Sc₂InAl₂N₅ in R-3m, #166 (strained +3% in shear between [11-20] and [1-100]) was studied in PET-OMat-S+D3(BJ) (machine-learned potential), where its strain energy per atom equals 4.313 meV/atom and its τ equals 4.466 GPa. Within PBE, Ti₂TaNbRu₄ in P4/mmm, #123 (uniaxial [110] strain of -1%) is found to have a strain energy per atom of 0.977 meV/atom and a uniaxial stress (tension positive) of -1.956 GPa. GeSi₂ in P3m1, #156 (under biaxial strain of -2.4% in the (11-20) plane) was studied in PBEsol, where its strain energy per atom equals 14.73 meV/atom and its average of the two in-plane principal stresses (tension taken as positive) equals -4.700 GPa. Within PET-OMat-S+D3(BJ) (machine-learned potential), GeSi2O6 in C222 (+2.4% biaxial strain in the (100) plane) is found to have a strain energy per atom of 8.719 meV/atom and an average of the two in-plane principal stresses (tension taken as positive) of 3.949 GPa. Within PET-OMat-S (machine-learned potential), CsCdF₂I in Pmmm, #47 (under biaxial strain of -0.5% in the (001) plane) is found to have a strain energy per atom of 0.245 meV/atom and an average of the two in-plane principal stresses (tension taken as positive) of -0.285 GPa. Within PBEsol, sphene (calcium titanosilicate) in C2/c, #15 ((100) in-plane biaxial strain of +4.5%, no out-of-plane cell relaxation) is found to have a strain energy per atom of 46.42 meV/atom and an average of the two in-plane principal stresses (tension taken as positive) of 13.30 GPa. InGaAl₂Sb₄ in P3m1, #156 (under biaxial strain of -1% in the (0001) plane) was studied in PBEsol, where its strain energy per atom equals 2.092 meV/atom and its average of the two in-plane principal stresses (tension taken as positive) equals -1.099 GPa. Within PBEsol, ditantalum pentoxide (Ta₂O₅) in Pmm2, #25 (uniaxially strained by -3.6% along [010], zero transverse strain) (remark: doubtful) is found to have a strain energy per atom of 17.76 meV/atom. A-type lanthanum sesquioxide (under biaxial strain of +1.5% in the (0001) plane) was studied in PBE+D3(BJ), where its strain energy per atom equals 5.186 meV/atom and its average of the two in-plane principal stresses (tension taken as positive) equals 3.253 GPa. Within MACE-MPA-0 (machine-learned potential), KTlCr2F6 in Fm-3m (+2% biaxial strain in the (001) plane) (remark: doubtful: this method may have relaxed the cell to another structure than the given one) is found to have a strain energy per atom of -17.97 meV/atom and an average of the two in-plane principal stresses (tension taken as positive) of 1.065 GPa. ordered PdIn₀.₅Al₁.₅ in Fmm2, #42 (under biaxial strain of -1% in the (100) plane) was studied in MACE-MPA-0 (machine-learned potential), where its strain energy per atom equals 2.195 meV/atom and its average of the two in-plane principal stresses (tension taken as positive) equals -2.064 GPa. Within PBEsol, Mg3Se2Te in P3m1 (-1.5% biaxial strain in the (0001) plane) is found to have a strain energy per atom of 2.929 meV/atom and an average of the two in-plane principal stresses (tension taken as positive) of -1.043 GPa. Within PET-OMat-S (machine-learned potential), pyrite-type platinum diantimonide in Pa-3, #205 (under biaxial strain of +3% in the (001) plane) is found to have a strain energy per atom of 24.70 meV/atom and an average of the two in-plane principal stresses (tension taken as positive) of 5.256 GPa. In2AlSb3 in P3m1 (+2% uniaxial strain along [11-20]) was studied in PET-MAD-S 1.6 (machine-learned potential), where its strain energy per atom equals 2.492 meV/atom and its uniaxial stress (tension positive) equals 1.213 GPa. Mg₂SnSiAs₄ in I-4, #82 (under biaxial strain of -3% in the (110) plane) was studied in PBEsol, where its strain energy per atom equals 12.94 meV/atom and its average of the two in-plane principal stresses (tension taken as positive) equals -2.595 GPa. Within PET-OMat-S (machine-learned potential), Hf₂TiVN₄ in P4mm, #99 (uniaxial [100] strain of -3.6%) is found to have a strain energy per atom of 15.72 meV/atom and a uniaxial stress (tension positive) of -13.10 GPa. In5Sn in R32 (-1% biaxial strain in the (0001) plane) was studied in SevenNet-l3i5 (machine-learned potential) (remark: doubtful: it relaxed to a cell whose proportions differ from the given one's by over 8%), where its strain energy per atom equals 0.702 meV/atom and its average of the two in-plane principal stresses (tension taken as positive) equals -0.442 GPa. Within PET-MAD-S 1.6 (machine-learned potential), Ta3AlC2 in P63/mmc (-1% uniaxial strain along [1-100]) is found to have a strain energy per atom of 0.930 meV/atom and a uniaxial stress (tension positive) of -2.039 GPa. Within PET-OMat-S+D3(BJ) (machine-learned potential), Rb2NiF6 in Fm-3m (+3% biaxial strain in the (001) plane, other dimensions held) is found to have a strain energy per atom of 4.161 meV/atom and an average of the two in-plane principal stresses (tension taken as positive) of 1.232 GPa. Within GFN1-xTB (tight binding), rock-salt titanium(III) nitride (uniaxially strained by +1% along [001], zero transverse strain) is found to have a strain energy per atom of 1.526 meV/atom and a uniaxial stress (tension positive) of 3.536 GPa. Within LDA, Au₄InBi in R3, #146 (uniaxial [0001] strain of +3%) (remark: doubtful) is found to have a strain energy per atom of 3.927 meV/atom. Within MACE-MPA-0 (machine-learned potential), zirconium cobalt trihydride (ZrCoH₃) in Cmcm, #63 (under biaxial strain of -1.5% in the (001) plane) is found to have a strain energy per atom of 3.322 meV/atom and an average of the two in-plane principal stresses (tension taken as positive) of -4.623 GPa. rutile titanium(IV) oxide in P4₂/mnm, #136 (under biaxial strain of -0.75% in the (100) plane) was studied in GFN1-xTB (tight binding), where its strain energy per atom equals 0.833 meV/atom and its average of the two in-plane principal stresses (tension taken as positive) equals -1.899 GPa. MoSiC₂ in P6₃mc, #186 ((0001) in-plane biaxial strain of +2%, no out-of-plane cell relaxation) was studied in PBEsol, where its strain energy per atom equals 14.56 meV/atom and its average of the two in-plane principal stresses (tension taken as positive) equals 9.849 GPa.